{"formula": "tetragonal CoNiAl2(1 1 0) surface", "sg": "P4/mmm, No. 123", "case": "8.2 Å film", "xc": "LDA", "remark": "doubtful", "electron work function [eV]": 4.8}
{"formula": "ilmenite LiNbO3", "case": "neutral missing Li atom (V_Li), 40-atom cell", "xc": "PBEsol", "average outward displacement of the defect's nearest neighbors [Å]": 0.088, "max. displacement of host atoms [Å]": 0.141}
{"formula": "TiTaC", "sg": "Imma", "case": "Sc substituting for Ti, 1 in 8", "xc": "r²SCAN", "substitution energy E_sub [eV]": 0.4}
{"formula": "orthorhombic GeSe", "case": "two-dimensional crystal, 3 layers", "xc": "rev-vdW-DF2", "average nearest-neighbor distance [Å]": 2.564, "thickness excluding van der Waals radii [Å]": 13.66, "average layer-to-layer distance [Å]": 5.540}
{"formula": "rhombohedral GaAlNAs(11-20) surface", "sg": "R3m, No. 160", "case": "7.1 Å film", "xc": "PBE", "electron affinity χ [eV]": 4.1}
{"formula": "tetragonal ZrTaC2", "sg": "P4/mmm, No. 123", "xc": "PBEsol", "a [Å]": 3.218, "cell parameter along the c axis [Å]": 4.538, "density [g/cc]": 10.47, "average nearest-neighbor distance [Å]": 2.269, "min. internuclear distance [Å]": 2.269}
{"formula": "tetragonal Zr2CN", "sg": "P4/mmm, No. 123", "case": "Hf atom occupying a Zr lattice site (Hf_Zr) (next to 6 C), 8.33% Hf", "xc": "PBE", "a [Å]": 3.284, "cell parameter along the c axis [Å]": 13.98, "average distance from the dopant site to its 6 nearest neighbors [Å]": 2.337, "change in average atomic volume [%]": -0.330}
{"formula": "HfTi3O8", "sg": "C222", "case": "Cl substituting for O (site 2 of 3), 1 in 24", "xc": "PBEsol", "a [Å]": 5.485, "lattice constant b [Å]": 9.721, "cell parameter along the c axis [Å]": 5.496, "average distance from the dopant site to its 3 nearest neighbors [Å]": 2.429, "change in average atomic volume [%]": 2.083}